Simulation summary

Within r2SCAN+rVV10 with HSE06 band edges, monolayer PtO2 stacked on monolayer HfS3 is found to have an electron barrier from the lower sheet into the upper of -0.086 eV.
Within r2SCAN+rVV10 with HSE06 band edges, monolayer PtSe2 stacked on monolayer SnS2 is found to have an electron barrier from the lower sheet into the upper of 0.816 eV.
Within r2SCAN+rVV10 with HSE06 band edges, monolayer GaS stacked on monolayer ZrNI is found to have an electron barrier from the lower sheet into the upper of 0.684 eV.
monolayer HfSeS stacked on monolayer WSeS was studied in r2SCAN+rVV10 with HSE06 band edges, where its electron barrier from the lower sheet into the upper equals -0.725 eV.
Within r2SCAN+rVV10 with HSE06 band edges, monolayer GaTe stacked on monolayer HfSSe is found to have an electron barrier from the lower sheet into the upper of 1.195 eV.
HfSeS on GeSe was studied in r2SCAN+rVV10 with HSE06 band edges, where its electron barrier from the lower sheet into the upper equals -1.406 eV.
Within r2SCAN+rVV10 with HSE06 band edges, monolayer BiOBr stacked on monolayer Sb2Te2Se is found to have an electron barrier from the lower sheet into the upper of -0.404 eV.
ZrSeS on PtTeSe was studied in r2SCAN+rVV10 with HSE06 band edges, where its electron barrier from the lower sheet into the upper equals -0.310 eV.
monolayer MoSTe stacked on monolayer WSeTe was studied in r2SCAN+rVV10 with HSE06 band edges, where its electron barrier from the lower sheet into the upper equals -0.084 eV.
Within r2SCAN+rVV10 with HSE06 band edges, monolayer antimonene stacked on monolayer InSe is found to have an electron barrier from the lower sheet into the upper of 0.573 eV.
Within r2SCAN+rVV10 with HSE06 band edges, monolayer MoS2 stacked on monolayer HfSe2 is found to have an electron barrier from the lower sheet into the upper of 0.578 eV.
Within r2SCAN+rVV10 with HSE06 band edges, monolayer In2Se3-tet stacked on monolayer Mo0.25W0.75Te2 is found to have an electron barrier from the lower sheet into the upper of -0.352 eV.
Within r2SCAN+rVV10 with HSE06 band edges, monolayer antimonene stacked on monolayer SnS2 (remark: unreliable, as it has next to no gap) is found to have an electron barrier from the lower sheet into the upper of 1.440 eV.
Within r2SCAN+rVV10 with HSE06 band edges, monolayer Mo0.75W0.25Te2 stacked on monolayer MoS2 is found to have an electron barrier from the lower sheet into the upper of 0.436 eV.
Within r2SCAN+rVV10 with HSE06 band edges, monolayer InSe stacked on monolayer WSe2 is found to have an electron barrier from the lower sheet into the upper of -0.522 eV.
PtTeSe on PtSe2 was studied in r2SCAN+rVV10 with HSE06 band edges, where its electron barrier from the lower sheet into the upper equals -0.333 eV.
Within r2SCAN+rVV10 with HSE06 band edges, monolayer PtO2 stacked on monolayer In2Se3-tet is found to have an electron barrier from the lower sheet into the upper of -0.638 eV.